| compound | space group | system | functional | remark | result |
|---|---|---|---|---|---|
| low-density amorphous structure of InGaZnO4 at 5.53 grams per cubic centimetre | - | In atom (neighbours O at 2.06, 2.14, 2.21 and 2.63 Å; H at 1.69 Å; nearest metal In at 3.17 Å; 1.69 Å from the defect) at an O vacancy holding two H (charge 0; as two H on metals; the missing O was bonded to 1 In, 1 Ga and 1 Zn; nearest metals Zn at 2.6 Å, In at 2.6 Å, Ga at 2.7 Å, Zn at 2.9 Å and Zn at 3.2 Å) | r²SCAN | not checked against measurements; a learned potential made the glass; with the core hole its sign may differ | initial-state chemical shift of the In 1s binding energy from its mean in the defect-free film 0.28 eV; initial-state contribution to the In 1s binding energy shift, referenced to the same atom with no defect present 0.22 eV |
| gaseous IrClBr2⁺ | - | quartet, cation of: dibromochloroiridium | B2GP-PLYP-D3(BJ)//ωB97X-D3(BJ) | a ground state's spin is unsure | doublet-state electronic energy with respect to the quartet state -0.04 eV |
| gas-phase reaction Hf(MeCp)(OiPr)3 → Hf(MeCp)H(OiPr)2 + Me2CO | - | - | r2SCAN-D4//PBE0-D3(BJ) | not checked against measurements | reaction enthalpy ΔHr at T = 298 K 202.5 kJ/mol |
| elementary step *CH3CCH → *CH3CC + *H over Sc/Si-terminated ScSi(010) (lattice parameters ordered c < a < b) | - | - | r2SCAN+rVV10//rev-vdW-DF2 | not checked against measurements | ΔEr (each adsorbed species calculated separately) 0.02 eV |
| hydroxylated (0001) surface of α-Al2O3 with a bridging OH density of 15.3 nm⁻² | - | O atom (in C2H6AlO3; bonded to 2 O) of the adsorbed product of the step O-AlMe2* + O3 → O-AlMe(OOOMe)* (earlier: AlMe3 monomer binds at O-H and loses Me as CH4), at a coverage of 0.73/nm² | PBEsol ΔSCF on r2SCAN+rVV10 geometries | not checked against measurements; the product may have lower forms; less sure, as electrons probably drifted into a level that the hole pulls down | core-level O 1s binding-energy shift (relative to O bonded to 2 O in gaseous O3) -8.70 eV |
| α-cristobalite SiO2(101) with 4.9 single silanols per nm² | - | reaction O-SiCl3* + H2O → O-SiCl2(OH)* + HCl (co-reactant's ligand exchange; following O-H* + SiCl4 → O-SiCl3* + HCl; the grafted Si is bonded to one O of the surface), 1.63 nm² cell | r2SCAN+rVV10 | this method missed its lab check on barriers; a higher saddle may lie on the way | energy barrier measured from the adsorbed state 0.68 eV; ΔE‡ measured from the infinitely separated reactants -0.06 eV; reverse barrier from the adsorbed products 0.81 eV |
| Al3Ni5 | Cmmm | Al vacancy (V_Al), 2-fold Wyckoff position with mmm symmetry, in the setting with a < b | RPBE + dilute-defect thermodynamics with r2SCAN vibrations | the same calculation in r2SCAN missed its lab check on diffusion in compounds | log10 ceq (per lattice site) at 400 °C, stoichiometric composition -10.4; log10 of the equilibrium defect concentration per lattice site at 400 °C with 0.2 at.% excess Al -11.0; log10 of the equilibrium defect concentration per lattice site at 400 °C with 0.2 at.% excess Ni -9.7 |
| Ca substituting for Ga at the 180° domain wall on (21-30) in wurtzite GaN | - | array of kinks spaced 2.5 cells apart on an IDB*, wall moves as the kinks move, defect of charge -1, wall area 87 Å²/defect | LDA on r2SCAN+rVV10 geometries | not checked against measurements; uncorrected for its images' field, which can attract the wall | domain-wall binding energy of the defect (positive = bound) 0.212 eV; absolute difference in defect energy between the two domains 0.000 eV |
| α-Ga2O3 | R-3c | F on O's site | DD-RSH-CAM | a further charge may be stable; this method missed its lab check | highest stable charge state 1 e; lowest value of q among the stable charge states 0.00 e |
| TaH2F2⁻ + F dissociation channel of electron attachment to an isolated TaH2F3 molecule | - | - | r2SCAN-D4//ωB97X-D3(BJ) | not checked against measurements; a ground state's spin is unsure | 0 K thermochemical limit for the reaction 5.34 eV |
| CH3CH(CH)NCH(ads) → CH3CHCH(ads) + HCN(ads) on mixed-terminated (Al/Co) CoAl(110) | - | - | r2SCAN+rVV10//rev-vdW-DF2 | not checked against measurements; the slab's lower magnetic state isn't used | ΔEr (each adsorbed species calculated separately) -1.00 eV |
| amorphous In-Ga-Zn oxide (In:Ga:Zn = 3:1:2) | - | O atom (bonded to 4 In; 3.50 Å from the defect) at an O vacancy (charge +2; the missing O was bonded to 3 In; nearest metals In at 2.1 Å, In at 2.2 Å, In at 2.6 Å, In at 2.7 Å and Zn at 3.6 Å) | r²SCAN | not checked against measurements; a learned potential made the glass; without the cell's charged background, about 0.2 eV higher per unit of positive charge; with the core hole its sign may differ | initial-state chemical shift of the O 1s binding energy from its mean in the defect-free film -0.01 eV; initial-state contribution to the O 1s binding energy shift, referenced to the same atom with no defect present -0.04 eV |
| Al3Sc | Pm-3m | free-standing 0.71 nm thick (111) film, 3 atomic layers, with 3.5 O atoms/nm² adsorbed in an ordered layer on the top face, 300 K, current along [10-1], by projection on atomic spheres | r²SCAN | - | proportion of the total ballistic conductance G_bal in the oxygen adlayer 3.2 %; proportion of the total ballistic conductance G_bal on the Al and Sc atoms of plane 1 from the top 30.3 %; proportion of the total ballistic conductance G_bal on the Al and Sc atoms of plane 2 from the top 35.6 %; proportion of the total ballistic conductance G_bal on the Al and Sc atoms of plane 3 from the top 30.9 % |
| t-ZrO2:Gd (P42/nmc) with 6.25% Gd on the cation sublattice and 1.56% charge-compensating V_O on the O sublattice | - | in-plane lattice fixed to the polar phase's (111) plane at +2% biaxial strain, most stable orientation of this phase, one Zr30Gd2O63 special quasirandom structure | r²SCAN | not checked against measurements; the tetragonal cell is distorted, and is tetragonal only on average | tr(ε∞)/3 4.96 |
| cyclo[C(CHCH3)CHCHCHCH] adsorbed on Al/Ni-terminated NiAl(110) | - | - | optB88-vdW//rev-vdW-DF2 | the same calculation in rev-vdW-DF2 missed its lab check on binding energies | free energy of adsorption with harmonic vibrational contributions at 200 °C and 10 Pa 0.15 eV; free energy of adsorption with harmonic vibrational contributions at 300 °C and 10 Pa 0.44 eV; free energy of adsorption with harmonic vibrational contributions at 400 °C and 10 Pa 0.73 eV |
| Li interstitial in a-TiO2 | - | q = +1, cell-to-cell mean | HSE06 on r2SCAN geometries | not checked against measurements; a learned potential made the glass | barrier to diffuse 10 Å from its lowest-energy site 1.28 eV |
| splitting of surface-bound CHNH into surface-bound CNH and one hydrogen adatom on the nickel/silicon-terminated (010) face of NiSi (b the shortest axis, c the longest) | - | - | harmonic transition-state theory on optB88-vdW//rev-vdW-DF2 | the same calculation in rev-vdW-DF2 missed its lab check on barriers | log10 kf(200 °C) in s⁻¹ -0.1; log10 kf(300 °C) in s⁻¹ 2.2; log10 kf(400 °C) in s⁻¹ 3.8; log10 kb (s⁻¹ per site, unit coverages) at 300 °C 6.5 |
| gaseous RuOF2 | - | name: difluorooxoruthenium | B2GP-PLYP-D3(BJ)//ωB97X-D3(BJ) | not checked against measurements; a ground state's spin is unsure | AIE 10.85 eV |
| In-Ga-O in the amorphous phase (In:Ga at. ratio 1:2) | - | In atom (with a share of the trapped electrons; neighbours O at 2.20, 2.20, 2.22 and 2.40 Å; nearest metal Ga at 2.91 Å; 1.76 Å from the defect) at an O vacancy (charge 0; the missing O was bonded to 1 In and 3 Ga; nearest metals In at 1.8 Å, Ga at 1.9 Å, Ga at 2.3 Å, Ga at 2.3 Å and Ga at 3.2 Å) | HSE06 ΔSCF on r2SCAN geometries | not checked against measurements; a learned potential made the glass | In 3d XPS binding energy shift vs. the mean over In atoms in the defect-free film -0.25 eV |
| K + In system (two neutral atoms in free space) | - | spin-polarized (unrestricted), lowest state found | scalar-relativistic r2SCAN | - | net number of unpaired spins at a separation of 0.25 Å 0.00; net number of unpaired spins at a separation of 0.3 Å 0.00; net number of unpaired spins at a separation of 0.35 Å 0.00; net number of unpaired spins at a separation of 0.4 Å 0.00; net number of unpaired spins at a separation of 0.45 Å 2; net number of unpaired spins at a separation of 0.5 Å 4 |
| gas-phase dissociative electron attachment e⁻ + ZrEtCl → ZrCl⁻ + C2H5 | - | - | PBE0-D3(BJ)//ωB97X-D3(BJ) | not checked against measurements; a ground state's spin is unsure | 0 K thermochemical limit for the reaction 1.95 eV |
| RhF adsorbed on Si-precovered Rh(111) with 15.9 Si atoms per nm² | - | cell cross-section 1.01 nm^2 | rev-vdW-DF2 | - | net adsorbate charge (Bader partitioning of the electron density) -1.28 e; work function shift upon adsorption 0.75 eV; largest harmonic frequency of the adsorbed species 558 cm⁻¹ |
| gas-phase reaction Ru(dmbd)(CO)2 + Si(OH)(NH2)3 → RuH(OSi(NH2)3)(dmbd)(CO)2 | - | second reactant: a molecular model of a silanol on nitride; surface modeled: silicon nitride; dmbd: 2,3-dimethylbutadiene | ωB97M-V//ωB97X-D3(BJ) | not checked against measurements; the new group bends back onto the metal, which a surface may not allow; the path may end in a higher isomer of the product | enthalpy change of the reaction at 298 K -31.9 kJ/mol; reaction Gibbs free energy (T = 100 °C, p = 1 bar) 46.1 kJ/mol; reaction Gibbs free energy (T = 200 °C, p = 1 bar) 68.0 kJ/mol; reaction Gibbs free energy (T = 300 °C, p = 1 bar) 89.8 kJ/mol; reaction Gibbs free energy (T = 400 °C, p = 1 bar) 111.7 kJ/mol |
| Se + Re system (two neutral atoms in free space) | - | lowest-energy state found, with respect to the isolated atoms | scalar-relativistic ωB97M-V | not checked against measurements | pair potential V(r) at r = 0.35 Å 8727.6 eV; pair potential V(r) at r = 0.4 Å 5958.5 eV; pair potential V(r) at r = 0.45 Å 4201.3 eV; pair potential V(r) at r = 0.5 Å 3013.8 eV; pair potential V(r) at r = 0.6 Å 1574.9 eV; pair potential V(r) at r = 0.7 Å 874.9 eV |
| 2×1-reconstructed Si0.5Ge0.5(100) surface, one H per dimer atom | - | etch step (*Ge)2(*SiH)GeH + HCl(g) → (*Ge)(*SiH)GeHCl + *GeH (HCl breaking the Ge-Ge back bond), 1.22 nm^2 surface supercell | RPBE//r2SCAN+rVV10 | not checked against measurements; one random arrangement of the alloy | E_ads before reaction (negative = bound) 0.14 eV; energy of the product relative to the separated reactants 0.46 eV |
| (110) face of tantalum with one oxygen atom incorporated substitutionally in its first atomic layer | - | O moves off-site on relaxation | RPBE on rescaled rev-vdW-DF2 geometries | the same calculation in rev-vdW-DF2 missed its lab check on pure metals; metastable, as the impurity lies lower away from the site | substitution energy of O for Ta (O referenced to gas-phase H2O minus H2, Ta to solid Ta) -0.95 eV; solute segregation energy (zero at the corresponding site 4.6 Å deep, negative where this site is more stable) -1.87 eV |
| clean Pd(111) slab | - | etch step SF6(g) → F (on 1 Pd) + F (on 3 Pd) + SF4 (on 1 Pd), where the SF4 is held only through its F, with no bond from its S to the surface (SF6 breaking its S-F bond), 1.05 nm^2 surface supercell | transition-state theory on RPBE//r2SCAN+rVV10 | not checked against measurements; its electronic state is in doubt | common logarithm of the reaction frequency per free site in s⁻¹ at 25 °C, gas supplied at 1 Torr -12.5; common logarithm of the reaction frequency per free site in s⁻¹ at 250 °C, gas supplied at 1 Torr -5.1; common logarithm of the reaction frequency per free site in s⁻¹ at 600 °C, gas supplied at 1 Torr -0.9 |
| amorphous oxide with a metal composition of In:Ga:Zn = 2:1:1 | - | Ga atom (bonded to 4 O; 3.37 Å from the defect) at an O vacancy (charge 0; the missing O was bonded to 2 Ga and 1 Zn; nearest metals Zn at 1.5 Å, Ga at 1.6 Å, Ga at 2.3 Å, Ga at 2.5 Å and Ga at 3.4 Å) | r²SCAN | such values missed their lab check; a learned potential made the glass | C_Q(⁷¹Ga) 11.1 MHz; EFG tensor asymmetry 0.25 |
| Al (aluminium) | Fm-3m | interstitial O paired with F sitting off-centre in the Al vacancy, 108-site supercell, pair separation 2.66 Å, 1 common host neighbor, F coordinated by 3 Al and O by 4 Al | r²SCAN | - | excess relaxation volume of the pair over the two separated defects combined 1.4 Å³; largest shift in position of any host atom 0.35 Å; QTAIM atomic charge q(F) -1.03 e; shortest fluorine-aluminum distance 1.88 Å; distance of the fluorine atom from its nominal lattice position 1.74 Å; QTAIM atomic charge q(O) -1.85 e |
| Si (elemental silicon) | - | substitutional Au impurity (Au_Si), spin-polarized, total moment 1 μB at charge state 0 and 0 μB at charge state -1 | HISS + one-dimensional multiphonon theory with HSE06 coupling | the spin is unsure; a lower electronic state was found; from an extrapolated curve; other routes probably dominate; such values missed their lab check badly, and real capture can be far faster | σp (direct multiphonon, 300 K, q = -1) 9.7e-21 cm² |
| amorphous oxide with a metal composition of In:Ga:Zn = 1:1:4 | - | O atom (bonded to 1 Ga and 2 Zn; 3.49 Å from the defect) at an O vacancy holding one H (charge +1; as H on metal; the missing O was bonded to 4 Zn; nearest metals Zn at 2.1 Å, Zn at 2.3 Å, Zn at 2.4 Å, Zn at 2.6 Å and Zn at 3.3 Å) | r²SCAN | not checked against measurements; a learned potential made the glass; includes a lasting rearrangement of the glass; without the cell's charged background, about 0.2 eV higher per unit of positive charge; with the core hole its sign may differ | initial-state chemical shift of the O 1s binding energy from its mean in the defect-free film 0.23 eV; initial-state contribution to the O 1s binding energy shift, referenced to the same atom with no defect present 0.37 eV |
| Ga-Zn-O in the amorphous phase (Ga:Zn at. ratio 5:1) | - | Ga atom (bonded to 5 O at 1.84 to 2.22 Å), quenched, defect-free, sample ID 1 | r²SCAN | such values missed their lab check; a learned potential made the glass | C_Q(⁷¹Ga) 25.7 MHz; EFG tensor asymmetry 0.64 |